the Zr-Cu-Cd compound Zr8CuCd (P4/mmm) was studied in PBEsol, where its net magnetic moment μ equals 0.00 μB/atom.

Mn4FeCoAl2 (P-4m2) was studied in r2SCAN+rVV10, where its net magnetic moment μ equals 0.23 μB/atom.

the Pt-Mn-Ga compound Pt2MnGa (I4/mmm) was studied in PBE, where its net magnetic moment μ equals 1.04 μB/atom.

Li2Cu2O3 (lithium copper oxide) (P4/mmm) was studied in r2SCAN, where its net magnetic moment μ equals 0.00 μB/atom.